{"compound": "Ba3Pt7Ga2", "space_group": "C2/m, #12", "system": "(100) face, 13.8 Å film", "method": "DFT-PBEsol", "workfunction [eV]": 3.5}
{"compound": "Ta2W3", "system": "thin film exposing the (001) face, about 8 Å thick ({100} on the underlying cubic axes)", "method": "LDA+SOC", "workfunction [eV]": 4.4}
{"compound": "Mn", "space_group": "R-3m, #166", "system": "(0001) face, 9.9 Å film", "method": "vdW-DF-cx", "workfunction [eV]": 4.9, "lab value": "Mn (I-43m): work function 3.76 eV (photoelectric)"}
{"compound": "W4AlSe8", "space_group": "F-43m, #216", "system": "(001) face, 10.1 Å film", "method": "r²SCAN+D3(BJ)+SOC", "workfunction [eV]": 4.6}
{"compound": "CuBi", "system": "Ge atom occupying a Bi lattice site (11-fold site) in a sheet, 1 in 16", "method": "vdW-DF3-opt1", "remark": "doubtful", "workfunction [eV]": 4.0}
{"compound": "Mg2NiCu", "space_group": "Fm-3m", "system": "(110) surface, 6.5 Å film", "method": "optPBE-vdW", "workfunction [eV]": 4.1}
{"compound": "WSnS2Te2", "space_group": "Cm, #8", "system": "atomically thin sheet, 2 layers", "method": "r²SCAN+rVV10", "remark": "doubtful", "workfunction [eV]": 5.4}
{"compound": "Ti2PtCuAl2", "space_group": "P-6m2, #187", "system": "(11-20) face, 6.5 Å film", "method": "r²SCAN+SOC", "workfunction [eV]": 4.7}